{"formula": "clean Si(001)-(2×1) apart from the reaction site", "case": "reaction SiH3* → SiH2* + H* (decomposition of an adsorbed fragment; the group's H moves to a surface Si atom that is three or more bonds from its site, and its Si atom bonds to a surface Si atom that is two bonds from its site) at the two atoms of one dimer (Si-SiH3 and Si-H), 2.36 nm² cell", "xc": "transition-state theory on HSE06-D3(BJ)//r²SCAN+rVV10", "remark": "r2SCAN+rVV10 missed its lab check on barriers; a bare dimer is flat rather than buckled in some state; a spin crossing wasn't calculated", "log10 of the rate constant of crossing the barrier in s⁻¹ (400 °C)": 5.1, "log10 of the rate constant of crossing the barrier in s⁻¹ (600 °C)": 6.8, "log10 of the rate constant of crossing the barrier in s⁻¹ (800 °C)": 7.9, "log10 of the rate constant of crossing the barrier in s⁻¹ (1000 °C)": 8.6}